Relaxed structures from a DFT study of interstitial Mg at the threading edge (a-type) dislocation in AlN (P63mc)

They can include metastable forms and reference structures, such as a clean host or a free molecule. Learned potentials proposed many of the starting structures, and made any amorphous part.

The defect in the dipole's cell (Al340MgN340, charge -1, net moment 1 μB), relaxed in r2SCAN:
681
Lattice="26.4386 0 -0.0002 1.6211 26.9622 -0.0001 0 0 9.9566" pbc="T T T"
Al 22.195 16.189 0
Al 20.891 18.911 0.015
N 8.984 9.049 1.821
N 20.805 19.045 1.844
N 23.585 18.981 1.809
N 24.471 21.899 1.825
N 22.2 0.136 1.9
N 18.919 0.159 1.894
N 25.521 0.279 1.894
N 2.4 0.45 1.893
N 15.583 0.358 1.897
N 5.705 0.613 1.896
N 12.264 0.565 1.896
N 8.982 0.672 1.897
N 20.572 2.802 1.893
N 23.809 2.826 1.895
N 0.652 2.948 1.895
N 17.328 2.879 1.896
N 3.967 3.119 1.896
N 14.022 3.064 1.898
N 7.323 3.316 1.9
N 10.668 3.292 1.9
N 19.012 5.502 1.893
N 22.187 5.47 1.892
N 25.376 5.521 1.894
N 15.809 5.617 1.899
N 2.168 5.654 1.898
N 12.525 5.836 1.907
N 5.467 5.872 1.906
N 8.982 6.243 1.933
N 20.66 8.177 1.885
N 23.721 8.18 1.885
N 17.618 8.266 1.886
N 26.775 8.276 1.885
N 14.628 8.441 1.882
N 3.337 8.464 1.881
N 11.752 8.722 1.859
N 6.209 8.753 1.856
N 19.211 10.942 1.879
N 22.19 10.88 1.878
N 25.174 10.939 1.879
N 1.684 11.116 1.879
N 16.27 11.114 1.88
N 13.369 11.349 1.874
N 4.588 11.367 1.873
N 7.486 11.609 1.859
N 10.479 11.601 1.859
N 20.715 13.608 1.871
N 23.665 13.6 1.871
N 17.796 13.786 1.876
N 26.592 13.77 1.874
N 3.059 14.015 1.878
N 14.889 14.011 1.877
N 5.987 14.223 1.872
N 11.969 14.218 1.872
N 8.98 14.291 1.87
N 22.188 16.253 1.863
N 19.296 16.435 1.862
N 25.09 16.398 1.862
N 1.54 16.674 1.878
N 16.4 16.679 1.878
N 4.481 16.867 1.877
N 13.466 16.87 1.876
N 7.471 16.967 1.876
N 10.48 16.968 1.876
N 17.969 19.337 1.879
N 26.399 19.327 1.878
N 2.912 19.509 1.877
N 15.02 19.526 1.873
N 5.926 19.625 1.88
N 12.013 19.635 1.878
N 8.972 19.669 1.88
N 19.862 21.909 1.939
N 16.766 22.133 1.862
N 27.566 22.093 1.868
N 4.256 22.23 1.882
N 7.399 22.317 1.885
N 10.535 22.331 1.885
N 13.66 22.268 1.881
N 22.18 24.358 1.911
N 18.74 24.619 1.892
N 25.603 24.574 1.896
N 2.48 24.757 1.889
N 15.429 24.828 1.888
N 5.742 24.902 1.891
N 8.971 24.98 1.891
N 12.188 24.956 1.891
Al 22.188 1.945 2.473
Al 18.939 1.968 2.471
Al 15.641 2.148 2.474
Al 25.473 2.067 2.475
Al 2.343 2.235 2.475
Al 5.674 2.411 2.475
Al 12.313 2.362 2.475
Al 8.992 2.481 2.475
Al 20.591 4.6 2.476
Al 23.788 4.622 2.478
Al 0.58 4.735 2.479
Al 17.388 4.676 2.477
Al 3.857 4.901 2.482
Al 14.13 4.851 2.481
Al 7.224 5.104 2.498
Al 10.785 5.075 2.504
Al 19.109 7.297 2.482
Al 22.19 7.265 2.481
Al 25.278 7.315 2.482
Al 1.908 7.441 2.485
Al 16.056 7.41 2.484
Al 4.905 7.63 2.486
Al 13.063 7.601 2.486
Al 7.721 7.931 2.493
Al 10.23 7.909 2.491
Al 20.683 9.968 2.482
Al 23.698 9.971 2.482
Al 17.689 10.061 2.482
Al 26.701 10.069 2.482
Al 14.741 10.241 2.48
Al 3.219 10.258 2.481
Al 6.118 10.522 2.477
Al 11.841 10.499 2.476
Al 8.981 10.745 2.474
Al 19.209 12.728 2.48
Al 22.188 12.66 2.48
Al 25.172 12.723 2.48
Al 1.675 12.909 2.479
Al 16.278 12.912 2.479
Al 13.369 13.139 2.477
Al 4.584 13.152 2.478
Al 7.5 13.357 2.48
Al 10.459 13.351 2.479
Al 20.695 15.377 2.481
Al 23.676 15.368 2.479
Al 17.783 15.576 2.48
Al 26.604 15.554 2.477
Al 3.065 15.807 2.478
Al 14.88 15.806 2.478
Al 6 15.995 2.48
Al 11.951 15.993 2.479
Al 8.977 16.06 2.48
Al 22.191 17.997 2.485
Al 19.296 18.203 2.496
Al 25.074 18.166 2.471
Al 1.493 18.469 2.478
Al 16.438 18.481 2.475
Al 4.449 18.651 2.478
Al 7.46 18.747 2.477
Al 10.487 18.75 2.477
Al 13.492 18.658 2.476
Al 23.366 20.655 2.549
Al 18.218 21.138 2.463
Al 26.108 21.11 2.469
Al 2.732 21.29 2.469
Al 15.18 21.314 2.465
Al 5.85 21.409 2.472
Al 12.084 21.422 2.472
Al 8.972 21.454 2.473
Al 20.339 23.634 2.473
Al 23.983 23.63 2.461
Al 17.025 23.901 2.455
Al 27.318 23.861 2.463
Al 4.146 24.012 2.469
Al 7.373 24.105 2.471
Al 10.574 24.12 2.471
Al 13.78 24.052 2.467
Al 22.172 26.208 2.465
Al 18.829 26.401 2.465
Al 25.513 26.358 2.47
Al 2.4 26.537 2.471
Al 15.505 26.614 2.469
Al 5.704 26.692 2.471
Al 8.975 26.776 2.472
Al 12.225 26.751 2.471
Al 20.905 20.691 2.779
N 7.691 7.839 4.344
N 10.263 7.823 4.344
N 8.98 10.715 4.331
N 22.147 17.977 4.337
N 25.074 18.134 4.345
N 23.226 20.626 4.349
N 18.936 1.994 4.384
N 22.191 1.968 4.384
N 25.476 2.094 4.383
N 15.638 2.177 4.385
N 2.344 2.265 4.385
N 5.677 2.438 4.39
N 12.305 2.392 4.39
N 8.99 2.506 4.39
N 20.593 4.614 4.381
N 23.79 4.638 4.381
N 17.391 4.693 4.383
N 0.577 4.754 4.382
N 3.851 4.923 4.387
N 14.132 4.873 4.388
N 7.235 5.134 4.394
N 10.76 5.113 4.395
N 19.114 7.295 4.374
N 22.191 7.266 4.374
N 25.274 7.315 4.374
N 1.894 7.434 4.371
N 16.07 7.401 4.372
N 4.873 7.606 4.364
N 13.093 7.576 4.366
N 17.683 10.045 4.37
N 20.681 9.958 4.37
N 23.701 9.961 4.369
N 26.706 10.056 4.369
N 3.225 10.238 4.368
N 14.735 10.22 4.369
N 6.121 10.493 4.356
N 11.836 10.47 4.357
N 22.187 12.645 4.364
N 19.197 12.707 4.366
N 25.182 12.706 4.365
N 1.692 12.886 4.367
N 16.264 12.888 4.368
N 4.599 13.129 4.364
N 13.354 13.114 4.365
N 7.507 13.336 4.354
N 10.45 13.329 4.354
N 20.682 15.351 4.356
N 23.678 15.35 4.354
N 26.621 15.528 4.362
N 17.773 15.555 4.368
N 3.079 15.785 4.367
N 14.866 15.782 4.367
N 6.009 15.979 4.364
N 8.976 16.046 4.362
N 11.94 15.975 4.363
N 19.316 18.191 4.369
N 1.492 18.449 4.366
N 16.431 18.455 4.362
N 4.451 18.64 4.369
N 13.484 18.643 4.368
N 7.46 18.74 4.369
N 10.483 18.741 4.369
N 18.218 21.113 4.376
N 26.075 21.104 4.384
N 2.724 21.292 4.379
N 15.176 21.31 4.372
N 5.847 21.412 4.377
N 12.081 21.422 4.375
N 8.969 21.457 4.376
N 20.386 23.644 4.396
N 23.976 23.647 4.388
N 17.022 23.92 4.376
N 27.317 23.879 4.382
N 4.146 24.031 4.381
N 7.373 24.121 4.38
N 10.573 24.134 4.38
N 13.776 24.068 4.379
N 22.171 26.238 4.386
N 18.83 26.428 4.38
N 25.515 26.385 4.385
N 2.402 26.567 4.383
N 15.499 26.645 4.383
N 5.707 26.718 4.384
N 8.976 26.798 4.384
N 12.221 26.774 4.384
Al 12.54 5.841 4.942
Al 5.452 5.879 4.941
Al 8.983 6.296 4.862
Al 8.982 8.99 4.944
Al 22.167 24.381 4.949
Al 18.912 0.175 4.957
Al 22.193 0.152 4.956
Al 25.515 0.3 4.961
Al 15.59 0.372 4.959
Al 2.397 0.475 4.963
Al 5.707 0.633 4.962
Al 12.268 0.583 4.96
Al 8.985 0.688 4.96
Al 20.57 2.814 4.961
Al 23.807 2.842 4.96
Al 17.328 2.895 4.96
Al 0.648 2.97 4.962
Al 3.965 3.143 4.96
Al 14.026 3.083 4.959
Al 7.323 3.338 4.954
Al 10.67 3.315 4.954
Al 19.016 5.507 4.962
Al 22.187 5.477 4.963
Al 25.37 5.531 4.962
Al 15.82 5.623 4.958
Al 2.156 5.665 4.958
Al 20.66 8.174 4.967
Al 23.72 8.178 4.967
Al 17.622 8.257 4.967
Al 26.771 8.271 4.967
Al 3.33 8.449 4.967
Al 14.636 8.426 4.967
Al 6.213 8.716 4.958
Al 11.75 8.688 4.958
Al 19.204 10.93 4.97
Al 22.189 10.871 4.97
Al 25.179 10.93 4.969
Al 1.694 11.099 4.969
Al 16.261 11.097 4.968
Al 4.6 11.344 4.966
Al 13.357 11.327 4.966
Al 7.497 11.58 4.964
Al 10.468 11.572 4.963
Al 20.706 13.595 4.971
Al 23.669 13.591 4.969
Al 17.784 13.773 4.97
Al 26.605 13.752 4.969
Al 3.074 13.995 4.967
Al 14.875 13.992 4.967
Al 6.001 14.204 4.967
Al 11.956 14.198 4.966
Al 8.98 14.276 4.965
Al 22.175 16.248 4.959
Al 19.295 16.433 4.981
Al 25.095 16.383 4.969
Al 1.547 16.655 4.966
Al 16.393 16.666 4.966
Al 4.488 16.852 4.969
Al 13.459 16.855 4.967
Al 7.475 16.957 4.968
Al 10.478 16.958 4.967
Al 23.553 18.97 4.978
Al 20.825 19.135 5.005
Al 17.978 19.329 4.963
Al 26.372 19.307 4.96
Al 2.9 19.498 4.969
Al 15.03 19.516 4.969
Al 5.923 19.62 4.969
Al 12.018 19.629 4.968
Al 8.973 19.665 4.968
Al 19.924 21.831 5.035
Al 24.35 21.858 4.999
Al 16.792 22.13 4.982
Al 27.533 22.093 4.976
Al 4.246 22.238 4.969
Al 7.398 22.324 4.967
Al 10.54 22.336 4.966
Al 13.673 22.269 4.967
Al 18.753 24.615 4.965
Al 25.585 24.584 4.957
Al 2.471 24.777 4.963
Al 15.441 24.841 4.961
Al 5.74 24.92 4.964
Al 8.974 24.994 4.963
Al 12.194 24.968 4.962
N 11.753 8.723 6.837
N 6.209 8.752 6.835
N 8.984 9.049 6.8
N 7.486 11.609 6.837
N 10.479 11.601 6.837
N 20.714 13.604 6.849
N 23.67 13.591 6.847
N 8.98 14.292 6.848
N 22.197 16.217 6.821
N 25.092 16.396 6.848
N 23.58 18.968 6.839
N 18.003 19.34 6.837
N 26.387 19.317 6.845
N 22.199 0.138 6.872
N 18.918 0.165 6.876
N 25.515 0.269 6.873
N 2.396 0.445 6.872
N 15.581 0.365 6.871
N 5.704 0.611 6.874
N 12.265 0.564 6.874
N 8.983 0.671 6.876
N 20.573 2.803 6.872
N 23.809 2.825 6.872
N 0.65 2.944 6.873
N 17.327 2.882 6.874
N 3.966 3.117 6.875
N 14.021 3.066 6.875
N 7.322 3.315 6.878
N 10.668 3.292 6.879
N 19.012 5.502 6.872
N 22.188 5.47 6.87
N 25.376 5.52 6.872
N 15.809 5.617 6.877
N 2.167 5.652 6.876
N 12.525 5.837 6.885
N 5.466 5.871 6.884
N 8.982 6.243 6.911
N 20.66 8.177 6.864
N 23.722 8.179 6.864
N 17.618 8.266 6.864
N 26.775 8.275 6.863
N 14.629 8.443 6.861
N 3.337 8.463 6.859
N 19.211 10.942 6.857
N 22.191 10.878 6.856
N 25.176 10.936 6.856
N 1.685 11.115 6.858
N 16.271 11.118 6.859
N 4.588 11.367 6.851
N 13.369 11.35 6.852
N 17.802 13.798 6.857
N 26.594 13.769 6.855
N 3.06 14.015 6.856
N 14.891 14.013 6.855
N 5.988 14.223 6.85
N 11.97 14.218 6.85
N 19.321 16.47 6.863
N 1.54 16.674 6.856
N 16.406 16.685 6.853
N 4.48 16.868 6.855
N 13.469 16.87 6.854
N 7.471 16.968 6.855
N 10.482 16.968 6.854
N 20.936 19.144 6.864
N 2.904 19.508 6.855
N 15.039 19.523 6.857
N 5.923 19.624 6.858
N 12.02 19.634 6.858
N 8.973 19.668 6.859
N 24.228 21.823 6.906
N 19.944 21.955 6.876
N 16.811 22.12 6.871
N 27.493 22.07 6.875
N 4.236 22.225 6.867
N 7.395 22.316 6.865
N 10.538 22.33 6.865
N 13.675 22.262 6.864
N 22.187 24.38 6.867
N 25.579 24.543 6.873
N 18.728 24.643 6.865
N 2.468 24.745 6.87
N 15.434 24.824 6.869
N 5.738 24.899 6.87
N 8.971 24.978 6.87
N 12.19 24.953 6.87
Al 22.19 1.945 7.45
Al 22.182 17.949 7.426
Al 19.408 18.3 7.428
Al 22.841 20.562 7.439
Al 18.364 21.122 7.44
Al 25.969 21.07 7.442
Al 2.694 21.284 7.449
Al 23.927 23.624 7.445
Al 20.365 23.659 7.43
Al 27.296 23.848 7.447
Al 17.043 23.895 7.442
Al 4.139 24.008 7.449
Al 13.786 24.049 7.447
Al 10.576 24.119 7.45
Al 22.173 26.218 7.444
Al 25.503 26.342 7.446
Al 18.824 26.412 7.45
Al 2.395 26.528 7.45
Al 15.508 26.613 7.447
Al 12.226 26.749 7.45
Al 18.939 1.973 7.451
Al 25.47 2.062 7.452
Al 2.341 2.231 7.454
Al 15.639 2.152 7.453
Al 5.673 2.409 7.454
Al 12.313 2.362 7.454
Al 8.992 2.48 7.454
Al 20.592 4.601 7.455
Al 23.789 4.621 7.455
Al 0.579 4.733 7.457
Al 17.388 4.678 7.456
Al 3.856 4.899 7.46
Al 14.129 4.852 7.46
Al 7.224 5.103 7.477
Al 10.785 5.075 7.482
Al 19.109 7.298 7.46
Al 22.19 7.265 7.459
Al 25.278 7.314 7.46
Al 1.908 7.439 7.463
Al 16.056 7.41 7.462
Al 4.905 7.63 7.465
Al 13.063 7.602 7.465
Al 7.722 7.931 7.471
Al 10.231 7.909 7.469
Al 20.682 9.968 7.459
Al 23.699 9.969 7.459
Al 17.689 10.062 7.46
Al 26.702 10.068 7.46
Al 14.742 10.243 7.458
Al 3.22 10.257 7.459
Al 6.118 10.522 7.455
Al 11.841 10.5 7.454
Al 8.981 10.745 7.453
Al 19.209 12.728 7.457
Al 22.189 12.658 7.456
Al 25.175 12.718 7.457
Al 1.676 12.908 7.458
Al 16.282 12.919 7.456
Al 13.371 13.141 7.455
Al 4.584 13.152 7.456
Al 7.5 13.357 7.458
Al 10.46 13.351 7.458
Al 20.7 15.374 7.454
Al 23.681 15.355 7.452
Al 17.799 15.601 7.452
Al 26.606 15.554 7.456
Al 3.065 15.808 7.456
Al 14.888 15.811 7.454
Al 6 15.996 7.458
Al 11.954 15.994 7.457
Al 8.978 16.061 7.458
Al 25.068 18.169 7.456
Al 1.48 18.471 7.452
Al 16.479 18.488 7.451
Al 4.443 18.653 7.455
Al 7.459 18.748 7.456
Al 13.505 18.659 7.454
Al 10.491 18.75 7.455
Al 15.213 21.31 7.451
Al 5.84 21.407 7.451
Al 12.093 21.421 7.451
Al 8.971 21.453 7.452
Al 7.371 24.104 7.45
Al 5.702 26.689 7.45
Al 8.975 26.775 7.45
N 1.894 7.434 9.349
N 4.873 7.606 9.342
N 13.092 7.577 9.344
N 7.691 7.839 9.322
N 10.263 7.823 9.322
N 17.682 10.044 9.348
N 20.681 9.957 9.348
N 23.702 9.96 9.348
N 26.708 10.054 9.347
N 3.225 10.238 9.346
N 14.735 10.22 9.347
N 6.121 10.493 9.334
N 11.835 10.47 9.335
N 8.979 10.715 9.309
N 22.189 12.639 9.342
N 19.196 12.703 9.343
N 25.188 12.699 9.343
N 1.691 12.889 9.346
N 16.263 12.889 9.345
N 4.599 13.129 9.343
N 13.353 13.114 9.343
N 7.507 13.336 9.332
N 10.449 13.329 9.332
N 20.688 15.337 9.336
N 23.693 15.327 9.333
N 26.616 15.538 9.341
N 17.773 15.558 9.34
N 3.077 15.787 9.345
N 14.866 15.78 9.344
N 6.008 15.98 9.342
N 8.976 16.047 9.34
N 11.94 15.975 9.341
N 22.198 17.884 9.3
N 19.351 18.209 9.324
N 25.051 18.162 9.328
N 16.452 18.445 9.345
N 1.478 18.452 9.345
N 4.444 18.641 9.347
N 13.492 18.643 9.345
N 7.458 18.741 9.347
N 10.485 18.741 9.347
N 22.796 20.66 9.325
N 18.278 21.046 9.322
N 25.961 21.076 9.346
N 20.432 23.842 9.327
N 18.936 2.005 9.363
N 22.199 1.981 9.362
N 25.476 2.093 9.361
N 15.633 2.185 9.364
N 2.344 2.262 9.363
N 5.676 2.437 9.368
N 12.305 2.392 9.368
N 8.99 2.505 9.368
N 20.594 4.617 9.359
N 23.792 4.641 9.359
N 17.39 4.696 9.361
N 0.577 4.754 9.36
N 3.851 4.923 9.365
N 14.13 4.875 9.366
N 7.235 5.134 9.372
N 10.76 5.113 9.373
N 19.114 7.296 9.352
N 22.191 7.266 9.352
N 25.275 7.316 9.352
N 16.069 7.401 9.351
N 2.691 21.287 9.353
N 15.199 21.306 9.353
N 5.838 21.412 9.354
N 12.088 21.422 9.353
N 8.969 21.457 9.354
N 23.935 23.663 9.368
N 17.048 23.917 9.359
N 27.296 23.872 9.361
N 4.139 24.028 9.359
N 7.372 24.12 9.359
N 10.574 24.133 9.358
N 13.783 24.066 9.358
N 22.194 26.286 9.367
N 25.513 26.382 9.36
N 18.818 26.461 9.364
N 2.399 26.561 9.36
N 15.501 26.642 9.362
N 5.706 26.716 9.362
N 8.975 26.797 9.363
N 12.222 26.772 9.362
Al 8.983 6.296 9.84
Mg 20.083 21.915 9.841
Al 18.915 0.185 9.929
Al 22.202 0.169 9.936
Al 25.514 0.298 9.938
Al 15.586 0.382 9.939
Al 2.395 0.472 9.94
Al 5.706 0.632 9.939
Al 12.27 0.58 9.938
Al 8.986 0.687 9.938
Al 20.572 2.818 9.938
Al 23.811 2.847 9.939
Al 17.326 2.898 9.937
Al 0.649 2.969 9.939
Al 3.964 3.142 9.938
Al 14.024 3.086 9.938
Al 7.323 3.337 9.932
Al 10.67 3.314 9.932
Al 19.016 5.508 9.94
Al 22.188 5.478 9.941
Al 25.372 5.532 9.94
Al 15.819 5.624 9.936
Al 2.156 5.664 9.936
Al 12.539 5.842 9.92
Al 5.452 5.879 9.919
Al 20.66 8.173 9.946
Al 23.721 8.177 9.945
Al 17.621 8.257 9.946
Al 26.772 8.27 9.946
Al 3.33 8.45 9.945
Al 14.635 8.426 9.945
Al 6.213 8.716 9.936
Al 11.749 8.688 9.936
Al 8.982 8.99 9.922
Al 19.203 10.927 9.948
Al 22.19 10.867 9.948
Al 25.181 10.925 9.948
Al 1.693 11.101 9.947
Al 16.261 11.097 9.946
Al 4.6 11.345 9.944
Al 13.357 11.327 9.944
Al 7.497 11.58 9.942
Al 10.468 11.572 9.942
Al 20.705 13.583 9.95
Al 23.676 13.575 9.95
Al 17.784 13.771 9.944
Al 26.604 13.757 9.946
Al 3.075 13.996 9.945
Al 14.874 13.991 9.944
Al 6.001 14.204 9.945
Al 11.956 14.199 9.944
Al 8.98 14.276 9.943
Al 19.296 16.418 9.935
Al 25.087 16.395 9.942
Al 1.546 16.657 9.945
Al 16.391 16.662 9.945
Al 4.487 16.852 9.947
Al 13.46 16.855 9.944
Al 7.474 16.957 9.946
Al 10.479 16.958 9.945
Al 23.513 19.007 9.905
Al 17.997 19.326 9.942
Al 26.358 19.306 9.946
Al 2.891 19.497 9.947
Al 15.043 19.512 9.94
Al 5.92 19.62 9.947
Al 12.023 19.629 9.945
Al 8.973 19.665 9.946
Al 24.215 21.842 9.888
Al 16.853 22.104 9.915
Al 27.479 22.078 9.927
Al 4.23 22.234 9.941
Al 7.394 22.323 9.943
Al 10.543 22.335 9.943
Al 13.687 22.266 9.94
Al 22.155 24.44 9.929
Al 18.784 24.642 9.927
Al 25.569 24.577 9.939
Al 2.462 24.769 9.941
Al 15.454 24.833 9.935
Al 5.737 24.917 9.942
Al 8.974 24.992 9.941
Al 12.198 24.966 9.939
